Computed values

reaction SiH4* → SiH3* + H* on Si-terminated tetragonal MoSi2(112) precovered with 2.4 (CH3)3CN per nm², cell cross-section 1.65 nm^2; optB88-vdW//rev-vdW-DF2 (remark: not checked against measurements); reaction energy (each species adsorbed separately): -0.76 eV
CH3C(CH)NC(CH2)NC(CH2)CH2* dissociating to CH3C(C)NC(CH2)NC(CH2)CH2* + H* on Al/Cu-terminated η2-CuAl(001) (b < c < a); RPBE//rev-vdW-DF2 (remark: not checked against measurements); reaction energy (each species adsorbed separately): 0.69 eV
TiSi2O6 with an amorphous structure, reaction Si-O + NH3 → Si-NH2 + H-O of one molecule with one Si-O bond, single reaction site chosen for low E_product, 1.61 Å bond, first shell of attacked Si: 4 O, of leaving O: 1 Si and 1 Ti, θ(Si–O–Ti) = 159°; PBE0-D3(BJ) on r²SCAN+rVV10 geometries (remark: the same calculation in r2SCAN+rVV10 missed its lab check on reaction energies; a learned potential made the glass; other bonds change too; the search is unsure in glasses with a metal; includes a lasting rearrangement of the glass); reaction energy (from the free gas and the empty glass, negative if favourable): -0.81 eV
the reaction Al(acac)(CH3)2* → Al(CH3)2* + acac* on Co(0001), acac: acetylacetonate; RPBE//rev-vdW-DF2 (remark: this method puts whole depositions too far uphill); reaction energy (each species adsorbed separately): 0.54 eV
SiH3CH3* → SiH2CH3* + H* on Co/Si-terminated CoSi(100) with 2.6 acac per nm², 1.56 nm² cell, acac: acetylacetonate; r²SCAN+rVV10//rev-vdW-DF2 (remark: not checked against measurements; the slab's lower magnetic state isn't used); reaction energy (each species adsorbed separately): -0.07 eV
Mo(CH2CHCH2)(CO)2* → Mo(CO)2* + CH2CHCH2* on Mo(111); r²SCAN+rVV10//rev-vdW-DF2 (remark: this method puts whole depositions too far uphill); reaction energy (each species adsorbed separately): 0.42 eV
adsorbed HCOOH splitting into adsorbed HCO and OH on Rh(111) predosed with 1.3 (Cp) per nm², cell cross-section 1.57 nm^2; rev-vdW-DF2 (remark: not checked against measurements); reaction energy (each species adsorbed separately): -0.18 eV
reaction TaCp(CO)2* → Ta(CO)2* + (Cp)* on N-terminated ε-TaN(10-11); optB88-vdW//rev-vdW-DF2 (remark: this method puts whole depositions too far uphill; a pose with a barely broken bond is lower); reaction energy (each species adsorbed separately): 0.10 eV
otherwise H-terminated 3C-SiC(001)-(2×1) surface, reaction CH3* + H* → CH2* + H2(g) (elimination from an adsorbed fragment; the group's H leaves with the other site's H) at the two atoms of one dimer (Si-CH3 and Si-H), periodic surface cell, 1.52 nm²; rev-vdW-DF2//r²SCAN+rVV10 (remark: not checked against measurements; a structure isn't fully relaxed; its electronic state is in doubt); reaction energy (to the separated products): 3.34 eV; desorption energy of the gaseous product: 0.05 eV
MgF2(110) slab, ligand transfer F* + AlCl(CH3)2 → CH3* + AlFCl(CH3), which hands CH3 to a top Mg atom (originally bonded to 5 F), 1.58 nm^2 surface supercell; RPBE//r²SCAN+rVV10 (remark: not checked against measurements; the product has a lower form); reaction energy (from the separated reactants to the separated products): 2.07 eV; desorption energy of the gaseous product: 1.48 eV
fluorinated monoclinic HfO2(-111), with 18.3 F per nm², ligand transfer F* + CH3COOH → CH3COO* + HF, which hands CH3COO to a top Hf atom (originally bonded to 5 F and 3 O), 1.31 nm² cell; ωB97M-V//r²SCAN+rVV10 (remark: not checked against measurements; other bonds change too; the ligand ends on another atom; the starting site has a lower form; the surface is metastable, as it has a lower form); reaction energy (from the separated reactants to the separated products): -0.70 eV
iodine transfer from cyclo[CH(SiI)CHCHCHCH]* to the mixed Si–Ti-terminated C54-TiSi2(131) surface (axes a < b < c), giving cyclo[CH(Si)CHCHCHCH]* + I*; rev-vdW-DF2 (remark: not checked against measurements); reaction energy (each species adsorbed separately): -0.76 eV